First-principles data

Formula	Case	Functional	Remark	Result
Nb at the coincidence-site interface formed by Ru(0001) and WC-structure TaN(0001) with Ta termination	solute at the most open of the Ru sites, 1.01 nm² of interface per solute, matching 16:13 surface unit cells, rotated 13.9°, TaN at 2.2% and 2.2% strain	r²SCAN	not checked against measurements; an idealized interface, with no sites tried inside the TaN	energy change on moving the solute from a substitutional site in bulk Ru to the segregation site 0.15 eV
Mg at the Σ13 (31-40)[0001] symmetric tilt grain boundary in hcp Ru	substituting on the most compressed Ru site, one solute atom per 0.83 nm²	r²SCAN	this method missed its lab check	energy change on moving the solute from a substitutional site in bulk Ru to the segregation site -0.36 eV
Sn at the Ru(0001)/TiN(111) coincidence interface with N-terminated TiN	solute replacing Ru, d = 0.8 Å from the interface plane, solute density 1/1.01 nm⁻², coincidence cell 16:13, twist 13.9°, ε(TiN) = 0.3%, 0.3%	r²SCAN	not checked against measurements; an idealized interface, with no sites tried inside the TiN	energy change on moving the solute from a substitutional site in bulk Ru to the segregation site -0.19 eV
silver segregated at the Ru(0001)∥Si-terminated 3C-SiC(111) coincidence interface	area per solute 0.76 nm², supercell with 4:3 surface cells, rotation angle 30°, in-plane strains in SiC of 1.4% and 1.4%	PBEsol	not checked against measurements; an idealized interface, with no sites tried inside the SiC	lowest segregation energy, referenced to a substitutional site in bulk Ru (negative values favour segregation) -1.07 eV
In at the Ru(0001)/O-terminated α-quartz SiO₂(0001) coincidence interface	solute at the most open of the Ru sites, 0.82 nm² of interface per solute, matching 13:4 surface unit cells, rotated 13.9°, SiO₂ at -0.9% and -0.9% strain	r²SCAN	not checked against measurements; an idealized interface, with no sites tried inside the SiO2	energy change on moving the solute from a substitutional site in bulk Ru to the segregation site -1.82 eV
Pd at the coincidence-site-lattice interface Ru(0001)/β-Si₃N₄(0001)	solute replacing Ru, d = 0.9 Å from the interface plane, solute density 1/1.58 nm⁻², coincidence cell 25:3, twist 30°, ε(Si₃N₄) = 2.6%, 2.6%	r²SCAN	not checked against measurements; an idealized interface, with no sites tried inside the Si3N4	energy change on moving the solute from a substitutional site in bulk Ru to the segregation site -0.43 eV
Ag at the coincidence interface between Ru(0001) and bcc Ta(110)	most open Ru lattice site, one substitutional solute per 0.76 nm² of interface, 6:5 surface-cell coincidence, 19.5° rotation between lattices, Ta strain 0.2% / -1.8%	r²SCAN	not checked against measurements; an idealized interface, with no sites tried inside the Ta	energy change on moving the solute from a substitutional site in bulk Ru to the segregation site -0.61 eV